DFT results

Crystal & Symmetry & Case & experiment & Theory & Remark & Conduction-band effective mass [m₀] \\
\hline
MgZn3O4 & P3m1 & +2.4% biaxial strain in the (0001) plane & - & PBEsol & - & 0.19 \\
CaPbF4 & P4/mmm & - & - & WC & doubtful & 0.51 \\
monoclinic Li2ZrO3 & C2/c & +1% biaxial strain in the (001) plane & - & RPBE & - & 0.78 \\
ordered PbHf0.5Ti0.5O3 & I4mm, #107 & +2% biaxial strain in the (100) plane & - & RPBE & - & 0.58 \\
cubic BZO & Pm-3m, #221 & +2.4% uniaxial strain along [111] & - & PBEsol & - & 0.47 \\
ordered Hf0.5Zr0.5Ge0.5Si0.5O4 & P-1, #2 & - & - & LDA & - & 0.44 \\
InKCs2I6 & Fm-3m, #225 & +2.4% biaxial strain in the (001) plane, other dimensions held & - & PBEsol & - & 0.33 \\
CdY2S4 thiospinel & - & +1% biaxial strain in the (001) plane & - & r²SCAN+D3(BJ) & - & 0.26 \\
Ta2O5 & C2/m & - & - & LDA & - & 0.43 \\
Ga3PAs2 & P3m1 & -3% uniaxial strain along [1-100] & - & optB88-vdW & doubtful & 0.07 \\
KLaTi2O6 & P4/mmm & +2% biaxial strain in the (001) plane & - & r2SCAN & doubtful & 0.65 \\
SiO2 & Ima2 & -0.8% biaxial strain in the (001) plane & SiO2 (amorphous): electron mass = 0.5 m_e (film, tunnelling effective mass, thermally grown thin oxide, Fowler-Nordheim tunnelling) & WC & - & 0.61 \\
antifluorite potassium selenide & Fm-3m, #225 & +1.5% biaxial strain in the (001) plane & - & PBEsol+SOC & - & 0.32 \\
Al2YLaO6 & I-42m, #121 & +1.6% uniaxial strain along [100] & - & r2SCAN & - & 0.64 \\
LuAgNF & R3m & - & - & MS2 & - & 0.44 \\
hexagonal WO3 & P6/mmm & - & WO3 (P21/c): electron mass = 0.9 m_e (298 K, approximate value) & PBEsol & - & 0.25 \\
ordered Mg0.5Zn0.5Te0.25Se0.75 & Fmm2, #42 & +1.5% biaxial strain in the (001) plane & - & PBE & - & 0.13 \\
ordered Sb2Se1.5Te1.5 & - & 2D slab, +1.5% biaxial strain in its plane & - & PBE & doubtful: the gap is so narrow that the bands may be inverted & 0.11 \\
GaAlO3 & R32 & -3.6% biaxial strain in the (11-20) plane, other dimensions held & - & PBEsol & - & 0.36 \\
zincblende cadmium sulphide & - & +0.75% biaxial strain in the (110) plane & unstrained CdS (P63mc): electron mass = 0.21 m_e (average weighted mass) & GLLB-SC & - & 0.17 \\
La2Ti2O7 (lanthanum dititanate) & Cmc21, #36 & +2.4% shear strain between [010] and [100] & - & LDA & - & 1.48 \\
Y2GeSiO7 & Cm, #8 & +1.5% uniaxial strain along [001] & - & r2SCAN & - & 0.48 \\
GdScO3 & P3m1, #156 & - & - & PBEsol & doubtful & 2.26 \\
AlCrO2Cl2 & Pmm2, #25 & +3% uniaxial strain along [010], other dimensions held & - & rev-vdW-DF2 & - & 1.19 \\
ordered MnZr0.5Ti0.5O3 & R3, #146 & +1.5% uniaxial strain along [1-100] & - & PBEsol & doubtful & 2.13 \\
lanarkite-type dilead molybdate & - & - & - & PBE & doubtful & 1.14 \\
ordered ZnS0.8Se0.2 & R3m, #160 & at 12 GPa & - & PBEsol & - & 0.18 \\
HfSn2S5Se & P3m1, #156 & - & - & rev-vdW-DF2 & - & 0.47 \\
Y3In2Al3N8 & Cm & -1.6% biaxial strain in the (001) plane & - & PBEsol & doubtful & 0.50 \\
In4TeSeS2 & - & sheet, -2% uniaxial strain in its plane, at right angles to a shortest lattice vector & - & GLLB-SC & - & 0.25 \\
manganite (HMnO2) & - & - & - & PBEsol & - & 1.53 \\
AlSc2N3 & Imm2, #44 & on the lattice of In2AlN3 & - & LAK & doubtful & 1.03 \\